Computed values

DFT (LDA) predicts that Y₄IrTe₃ in Cmmm has a cell volume per atom of 27 Å³/atom.